When the Cu_Zn defect in monoclinic ZnCd2Mg2S5 (Cm) (1/5 substitution) is calculated with HSE06, the lattice parameter along the a axis is 13.38 Å, the cell length b is 4.044 Å, the c-axis length is 9.872 Å, the avg. dopant–NN distance (4 neighbors) is 2.339 Å and the relative variation of the volume per atom is -0.310 %. When monoclinic Sn3TiS2Se6 (Cm) is calculated with HSE06+D3, the lattice parameter along the a axis is 14.21 Å, the cell length b is 3.710 Å, the c-axis length is 12.93 Å, the calculated density is 5.211 g cm⁻³, the average distance from each atom to its closest neighbor is 2.593 Å and the cell angle beta (conventional cell) is 118.3 deg. We ran PBEsol+DMFT on orthorhombic NbZr3C4 (Cmmm) and found that its largest screened d-shell local moment in the paramagnetic phase is 0.037 μB and its max. d-shell μ_inst is 1.639 μB. When the H_i^× defect in tetragonal GaBa4 (I4/m) (25-site supercell, μ_Ga at the Ga-rich limit) is calculated with BLYP (remark: doubtful: it includes the strain energy of another functional's geometry), the defect formation enthalpy ΔHf is -0.94 eV. When the N_C defect (next to 1 Si and 3 Ti) in trigonal TiWSi3C5 (P3m1) (1/20 substitution) is calculated with LAK (remark: doubtful: the cells may differ in a second way, such as a distortion that only some of them made, so their differences needn't come from the stated change), the electronic density of states near the Fermi level (within about 0.4 eV) is 0.274 states/eV per atom. We ran HSE06 on a (010) slab of orthorhombic InScYN3 (Pmmn) (9.4-Å-thick slab) and found that its average distance from each atom to its closest neighbor is 2.275 Å, its distance between the top and bottom atomic planes of the slab is 7.167 Å and its smallest interatomic separation is 2.155 Å. When the (110) surface of Ta2SnO6 (C2/m) (3.5 Å film) is calculated with HSE06 (remark: doubtful: the cell's symmetry or starting geometry may have kept it from a lower structure), the computed E_gap is 3.62 eV. When tetragonal Cu2AuPd5 (I4/mmm) is calculated with vdW-DF-cx (remark: doubtful: it includes the strain energy of another functional's geometry), the E_f is -0.05 eV per atom. When the Zn_Al defect (site 2 of 4) in monoclinic Al8Ca3Ba (Cm) (1/24 substitution) is calculated with PET-OMat-S (machine-learned potential), the substitution energy is 0.13 eV. We ran r²SCAN on a (100) slab of tetragonal Al3Ag (P4/nmm) (5.7-Å-thick slab) and found that its surface energy γ is 0.83 J m⁻². We ran HSE06 on a (100) slab of tetragonal GaPt2CaSi (P4/nmm) (4.1-Å-thick slab) and found that its electron work function is 3.75 eV. When monoclinic NbTaCSe2 (Cm) is calculated with PET-OMat-S (machine-learned potential) (remark: doubtful: it includes the strain energy of another functional's geometry), the mixing enthalpy with respect to R-3m Nb2CSe2 and R-3m Ta2CSe2 is -5.568 meV per atom. When monoclinic Bi2Sc6Se11S (Pm) is calculated with r²SCAN, the volume is 24.1 Å3/atom. When the Br_Se defect in tetragonal SnAlCuSe4 (I-4) (1/20 substitution) is calculated with GGA-PBEsol (remark: doubtful), the computed largest eigenvalue gap in the neighborhood of the Fermi level is 0.246 eV. Experimentally, undoped SnAlCuSe4 (tetragonal) has a band gap of 1.9 eV. We ran r²SCAN on the Pt_Cu defect in orthorhombic CuSrO2 (1/8 substitution) and found that its lattice parameter along the a axis is 3.600 Å, its cell length b is 16.26 Å, its c-axis length is 3.937 Å, its avg. dopant–NN distance (4 neighbors) is 2.021 Å and its relative variation of the volume per atom is 1.080 %. When a (100) slab of VGdO4 (thickness ≈ 7 Å, Se substituted for the outermost O) is calculated with r²SCAN, the ionization potential is 5.81 eV.